DFT results

r2SCAN+rVV10 run on L12 NiPt3 [Pm-3m] (remark: doubtful) finished: net spin moment = 0.44 μ_B/atom
PBEsol+SOC run on AuTi [P4/mmm] finished: electronic density of states near the Fermi level (within about 0.2 eV) = 1.183 states/eV per atom, mean Fermi velocity ⟨v_F⟩ = 4.197 10⁵ m/s
r²SCAN run on WPt3 [Pm-3m], on the lattice of WNi3 (remark: without LO-TO splitting) finished: maximum zone-center phonon frequency (no LO-TO splitting) = 299 cm⁻¹
GFN1-xTB (tight binding) run on ordered AlAs0.8Sb0.2 [Imm2] finished: atomic volume = 22.3 A^3/atom
r²SCAN run on ordered Sc0.2Ga0.2Al0.6N [Imm2] finished: lowest optical phonon frequency at Γ (imaginary shown as negative) = 132.2 cm⁻¹, orientationally averaged electronic relative permittivity ε_r,∞ = 4.963, isotropically averaged refractive index n(λ → ∞) = 2.228
HISS+SOC run on chalcopyrite CuGaTe2, [100] axis strained uniaxially by +1% finished: atomic volume = 27.4 A^3/atom
DFT-LDA run on GaAlTe2Se [Cm] finished: electronic density of states near the Fermi level (within about 0.4 eV) = 0.118 states/eV per atom
r²SCAN run on Mg2ZnO3 [C2/c] finished: lowest optical phonon frequency at Γ (imaginary shown as negative) = 160.3 cm⁻¹, isotropic average of the lattice thermal conductivity tensor at 300 K = 13.55 W/mK, average lattice thermal conductivity of the isotopically pure crystal at 300 K = 13.80 W/mK